Calculated properties

DD-r2SCANH predicts that monoclinic C5FeO5 [C2/c] (at 4 gigapascals) has a calculated smallest direct gap of 6.259 eV.

GGA-PBEsol gives MnBi2AlO6 [R3] a net magnetic moment of 0.40 μB per atom.

rMS-RPBEl gives USb2 [P4/nmm] a net magnetic moment of 0.00 μB per atom.

optB86b-vdW predicts that monoclinic K2CAs2 [C2/m] has a volume of 30.5 Å³ per atom.

WC predicts that Tl2CdSiS4 [I-42m] (on the lattice of Tl2CdGeS4) has a mean electron effective mass of 0.39 electron masses.

r²SCAN predicts that trigonal Ni2Mo3Nb4 [P-3m1] has a density of states within about 0.2 eV of the Fermi level of 1.058 states/eV per atom.

LAK gives monoclinic GaCaP2O8 [C2/m] a calculated band gap of 0.00 eV.

r²SCAN predicts that orthorhombic Pb3Sn5Si2 [Imm2] ((010) in-plane biaxial strain of -4.5%, no out-of-plane cell relaxation) has a density of states within about 0.2 eV of the Fermi level of 0.105 states/eV per atom, an energy relative to the unstrained cell of 47.63 meV/atom and a mean in-plane stress, positive in tension of -5.509 GPa.

GGA-PBEsol gives BaTiO3 [Amm2] a mean electron effective mass of 0.71 electron masses. In the lab, BaTiO3 (phase not stated) shows an electron mass of 10 m_e (smallest effective mass, slightly oxygen-deficient).

r²SCAN gives Co5Pd3 [R3m] (at 10 GPa) a lattice constant a of 2.586 Å, a lattice constant c of 49.77 Å, a density of 10.61 g/cm³, a mean distance to the nearest neighbour of 2.497 Å, a shortest distance from Co to its first shell of neighbours of 2.411 Å and a longest distance from Co to its first shell of neighbours of 2.612 Å.

OFR2 predicts that TaRu [Cmcm] (on the lattice of TaCu) has a density of states within about 0.2 eV of the Fermi level of 1.034 states/eV per atom.

vdW-DF-cx predicts that monoclinic V3CrP4 [Pm] ((001) in-plane biaxial strain of +2%, no out-of-plane cell relaxation) has a density of states within about 0.2 eV of the Fermi level of 0.553 states/eV per atom.